Formula & Symmetry & Method & Remark & ω_max(Γ) [cm^-1] \\
\hline
ZrZnGe2 & P4/nmm & DFT-PBEsol & without LO-TO splitting & 239 \\
CuYS2 & R-3m & PBEsol+U & without LO-TO splitting & 420 \\
CsNaPbF6 & P312 & SevenNet-l3i5 (machine-learned potential) & without LO-TO splitting & 441 \\
ordered Mg0.25Hg0.75O & P-43m & GAM & without LO-TO splitting & 455 \\